Computed values

| Compound | System | Functional | Remark | Result |
|---|---|---|---|---|
| gas-phase reaction LaCl2(OSiMe3) → LaCl2 + OSiMe3 | - | ωB97M-V//PBE0-D3(BJ) | not checked against measurements | ΔH_diss(298 K) of the bond 567.0 kJ mol⁻¹; ΔG_rxn at 298 K and 1 bar 517 kJ mol⁻¹; ΔG_rxn at 500 K and 1 bar 480 kJ mol⁻¹; ΔG_rxn at 700 K and 1 bar 443 kJ mol⁻¹ |
| gas-phase reaction NbF5(OMe2) → NbF5 + Me2O | - | PBE0-D3(BJ) | not checked against measurements | ΔH_diss(298 K) of the bond 84.8 kJ mol⁻¹; ΔrS(298 K, 1 bar) 151 J/(mol K) |
| the gas-phase reaction TiMe3 → TiMe2 + Me | - | CCSD(T)//PBE0-D3(BJ) | - | ΔH_diss(298 K) of the bond 277.3 kJ mol⁻¹ |
| gas-phase reaction Sn(nacnac)2 → Sn(nacnac) + nacnac | nacnac: N,N'-dimethyl-2,4-pentanediiminato | ωB97M-V//PBE0-D3(BJ) | not checked against measurements | ΔH_diss(298 K) of the bond 298.2 kJ mol⁻¹; ΔG_rxn at 298 K and 1 bar 225 kJ mol⁻¹; ΔG_rxn at 500 K and 1 bar 176 kJ mol⁻¹; ΔG_rxn at 700 K and 1 bar 129 kJ mol⁻¹ |